Computed values

compound, symmetry, case, functional, result
Mg-Sc-Pd-Ga compound MgScPd4Ga2, #166, "(10-10) surface plane, 6.4 Å slab", r2SCAN, average nearest-neighbor distance ⟨dNN⟩ 2.584 angstrom; distance between the top and bottom atomic planes of the slab 5.137 angstrom; minimum interatomic distance 2.485 angstrom
PdCu2Al, F-43m, "(110) surface, 4.2 Å film", r2SCAN, average nearest-neighbor distance ⟨dNN⟩ 2.518 angstrom; distance between the top and bottom atomic planes of the slab 2.277 angstrom; minimum interatomic distance 2.503 angstrom
iron aluminum germanide FeAlGe, #129, "(001) surface plane, 10.9 Å slab", r2SCAN, average nearest-neighbor distance ⟨dNN⟩ 2.420 angstrom; distance between the top and bottom atomic planes of the slab 8.396 angstrom; minimum interatomic distance 2.387 angstrom
Sr-Zn-Sn compound Sr3Zn2Sn4, #12, "(010) surface plane, 9.3 Å slab", r2SCAN, average nearest-neighbor distance ⟨dNN⟩ 2.913 angstrom; distance between the top and bottom atomic planes of the slab 7.699 angstrom; minimum interatomic distance 2.662 angstrom
Sc-Ru-Al-Sn compound Sc3RuAl3Sn2, #189, "(10-10) surface plane, 18.0 Å slab", r2SCAN, average nearest-neighbor distance ⟨dNN⟩ 2.684 angstrom; distance between the top and bottom atomic planes of the slab 16.48 angstrom; minimum interatomic distance 2.571 angstrom
barium cobalt nitride BaCo2N2, -, "slab model of the (101) surface, slab thickness of about 8 Å, indexed in the ordered cell, Co atoms nearest the surface replaced with Cu", PBEsol, average nearest-neighbor distance ⟨dNN⟩ 1.941 angstrom; out-of-plane distance between the outermost atoms 5.707 angstrom; separation between a replacement atom and the closest atom in the rest of the thin film 1.751 angstrom
yttrium iridium silicide YIrSi3, #107, "(100) surface plane, 8.3 Å slab", r2SCAN, average nearest-neighbor distance ⟨dNN⟩ 2.469 angstrom; distance between the top and bottom atomic planes of the slab 6.426 angstrom; minimum interatomic distance 2.277 angstrom
CrI3, R-3, "sheet, 2 layers", rVV10, average nearest-neighbor distance ⟨dNN⟩ 2.756 angstrom; out-of-plane distance between the outermost atoms 9.790 angstrom; average layer-to-layer distance 6.618 angstrom
magnesium copper selenide MgCu2Se2, #166, "(11-20) surface plane, 15.7 Å slab", HSE06, average nearest-neighbor distance ⟨dNN⟩ 2.484 angstrom; distance between the top and bottom atomic planes of the slab 14.32 angstrom; minimum interatomic distance 2.402 angstrom
zirconium tetrafluoride, #14, "(001) surface plane, 15.3 Å slab", HSE06, average nearest-neighbor distance ⟨dNN⟩ 2.026 angstrom; distance between the top and bottom atomic planes of the slab 16.13 angstrom; minimum interatomic distance 1.872 angstrom
Ba-Ni compound BaNi3, #194, "(11-20) surface plane, 10.2 Å slab", r2SCAN, average nearest-neighbor distance ⟨dNN⟩ 2.459 angstrom; distance between the top and bottom atomic planes of the slab 9.038 angstrom; minimum interatomic distance 2.301 angstrom
lutetium aluminum silicide LuAlSi, #63, "(110) surface plane, 14.7 Å slab", r2SCAN, average nearest-neighbor distance ⟨dNN⟩ 2.678 angstrom; distance between the top and bottom atomic planes of the slab 13.94 angstrom; minimum interatomic distance 2.602 angstrom
KGeTe3, P-1, "(001) surface, 13.0 Å film", HSE06, average nearest-neighbor distance ⟨dNN⟩ 2.822 angstrom; distance between the top and bottom atomic planes of the slab 11.25 angstrom; minimum interatomic distance 2.551 angstrom
BiTeS, #12, "(001) surface plane, 22.5 Å slab", PBEsol, average nearest-neighbor distance ⟨dNN⟩ 2.653 angstrom; distance between the top and bottom atomic planes of the slab 19.84 angstrom; minimum interatomic distance 2.546 angstrom
Mg-Ir-Rh compound Mg6Ir2Rh, -, "slab model of the (0001) surface, slab thickness of about 8 Å, indexed in the ordered cell, Mg atoms nearest the surface replaced with Hg", PBEsol, average nearest-neighbor distance ⟨dNN⟩ 2.658 angstrom; out-of-plane distance between the outermost atoms 6.874 angstrom; separation between a replacement atom and the closest atom in the rest of the thin film 2.716 angstrom
Zr-Pd-Ni-Al compound Zr2Pd3NiAl2, #156, "(11-20) surface plane, 10.5 Å slab", r2SCAN, average nearest-neighbor distance ⟨dNN⟩ 2.550 angstrom; distance between the top and bottom atomic planes of the slab 8.499 angstrom; minimum interatomic distance 2.396 angstrom
CaZnGe, P-62m, "(10-10) surface, 17.9 Å film", r2SCAN, average nearest-neighbor distance ⟨dNN⟩ 2.744 angstrom; distance between the top and bottom atomic planes of the slab 17.30 angstrom; minimum interatomic distance 2.564 angstrom
KClF2, #166, "(11-20) surface plane, 6.5 Å slab", HSE06, average nearest-neighbor distance ⟨dNN⟩ 2.038 angstrom; distance between the top and bottom atomic planes of the slab 4.185 angstrom; minimum interatomic distance 1.843 angstrom
In2GeSTe2, #156, "(11-20) surface plane, 8.3 Å slab", PBEsol, average nearest-neighbor distance ⟨dNN⟩ 2.675 angstrom; distance between the top and bottom atomic planes of the slab 7.343 angstrom; minimum interatomic distance 2.387 angstrom
Ti-Mo compound TiMo3, #65, "(010) surface plane, 6.7 Å slab", r2SCAN, average nearest-neighbor distance ⟨dNN⟩ 2.685 angstrom; distance between the top and bottom atomic planes of the slab 4.599 angstrom; minimum interatomic distance 2.662 angstrom
Zr-Ni-Cu-Al compound ZrNiCuAl, #216, "(110) surface plane, 8.6 Å slab", r2SCAN, average nearest-neighbor distance ⟨dNN⟩ 2.530 angstrom; distance between the top and bottom atomic planes of the slab 6.857 angstrom; minimum interatomic distance 2.501 angstrom
zirconium titanium selenide ZrTi2Se6, #12, "2D slab, 1 layer thick", r2SCAN+D3(BJ), average nearest-neighbor distance ⟨dNN⟩ 2.566 angstrom; out-of-plane distance between the outermost atoms 3.143 angstrom; unit-cell parameter a 3.637 angstrom; unit-cell edge length b 18.86 angstrom
Ta-W-Mo compound TaW2Mo8, #12, "(001) surface plane, 11.9 Å slab", r2SCAN, average nearest-neighbor distance ⟨dNN⟩ 2.624 angstrom; distance between the top and bottom atomic planes of the slab 10.98 angstrom; minimum interatomic distance 2.521 angstrom
WRh4Pt4, I4/mmm, "(001) surface, 3.9 Å film", r2SCAN, average nearest-neighbor distance ⟨dNN⟩ 2.553 angstrom; distance between the top and bottom atomic planes of the slab 2.353 angstrom; minimum interatomic distance 2.523 angstrom
Y-Pd-Zn-Ga compound YPd2ZnGa2, #164, "(11-20) surface plane, 6.4 Å slab", r2SCAN, average nearest-neighbor distance ⟨dNN⟩ 2.609 angstrom; distance between the top and bottom atomic planes of the slab 4.616 angstrom; minimum interatomic distance 2.453 angstrom
Mg-Zr-Ag compound Mg4ZrAg5, #123, "(110) surface plane, 6.8 Å slab", r2SCAN, average nearest-neighbor distance ⟨dNN⟩ 2.809 angstrom; distance between the top and bottom atomic planes of the slab 4.788 angstrom; minimum interatomic distance 2.742 angstrom
La-Hf-Au-Ga compound LaHfAu2Ga2, #187, "(11-20) surface plane, 6.7 Å slab", r2SCAN, average nearest-neighbor distance ⟨dNN⟩ 2.744 angstrom; distance between the top and bottom atomic planes of the slab 4.858 angstrom; minimum interatomic distance 2.595 angstrom
Ti-Nb-Mo compound TiNb4Mo5, #123, "(110) surface plane, 4.5 Å slab", r2SCAN, average nearest-neighbor distance ⟨dNN⟩ 2.623 angstrom; distance between the top and bottom atomic planes of the slab 2.147 angstrom; minimum interatomic distance 2.597 angstrom
tin platinum oxide SnPtO4, #109, "(110) surface plane, 11.6 Å slab", HSE06, average nearest-neighbor distance ⟨dNN⟩ 1.982 angstrom; distance between the top and bottom atomic planes of the slab 11.29 angstrom; minimum interatomic distance 1.945 angstrom
Pd-Cu-Ga compound Pd3CuGa2, #123, "(110) surface plane, 8.8 Å slab", r2SCAN, average nearest-neighbor distance ⟨dNN⟩ 2.560 angstrom; distance between the top and bottom atomic planes of the slab 7.006 angstrom; minimum interatomic distance 2.503 angstrom
Pd-Sn compound PdSn, #62, "(110) surface plane, 6.6 Å slab", r2SCAN, average nearest-neighbor distance ⟨dNN⟩ 2.636 angstrom; distance between the top and bottom atomic planes of the slab 5.932 angstrom; minimum interatomic distance 2.590 angstrom
Fe-Co compound Fe4Co3, #166, "(10-11) surface plane, 10.1 Å slab", r2SCAN, average nearest-neighbor distance ⟨dNN⟩ 2.374 angstrom; distance between the top and bottom atomic planes of the slab 9.354 angstrom; minimum interatomic distance 2.282 angstrom